Computed values

Formula; System; Method; Remark; Equilibrium charge state over the entire bandgap of amorphous InGaZn4O7 [e]
oxygen vacancy near the a-HfO2/a-InGaZn4O7 interface; 4.3 Å deep in the a-HfO2 layer measured from interface 1, bonded to 3 Hf; HSE06 hybrid DFT; "one site in one model; shallow levels aren't counted; a lower structure may be missing"; 2